[transition-state theory on r2SCAN+rVV10] a-SiO2 slab with 4.1 surface OH per nm², reaction O-H* + HfI4 → O-HfI3* + HI at a full inhibitor layer of trimethoxy(propyl)silane (bound by Si(nPr)(OMe)3 + H* → SiC5H13O2* + CH4O; 2.8 per nm²), less one molecule per cell,, 1.45 nm² periodic slab, gas held at 10 Pa (remark: not checked against measurements; one patch of a glass that a learned potential made; the slab has a lower form; with estimated vibrations): Arrhenius activation energy of the reaction from the adsorbed state (250 °C) = 0.67 eV, log10 of the prefactor of the reaction from the adsorbed state in s⁻¹ (250 °C) = 13.1, log10 of the rate constant of the reaction from the adsorbed state in s⁻¹ (250 °C) = 6.6, log10 of the reverse rate constant in s⁻¹ (250 °C) = 9.0, log10 of the reaction probability per collision (250 °C) = 0.0
[transition-state theory on rev-vdW-DF2//r2SCAN+rVV10] amorphous Si3N4 with 4.3 NH2 and 4.3 NH per nm², carrying the product of N-H* + Mo(NtBu)2(NMe2)2 → N-Mo(NtBu)2(NMe2)* + HNMe2, reaction Mo(NtBu)2(NMe2)* + H2 → MoH(NtBu)2* + HNMe2, 2.33 nm² cell, gas at 10 Pa (remark: not checked against measurements; its edge-sharing tetrahedra may be unusually reactive; one patch of a glass that a learned potential made; the adsorbed and transition states count from slightly different forms of the surface; the reference surface relaxed to a lower form; the slab has a lower form): Arrhenius activation energy of the reaction from the adsorbed state (250 °C) = 1.39 eV, log10 of the rate constant of the reaction from the adsorbed state in s⁻¹ (250 °C) = -3.3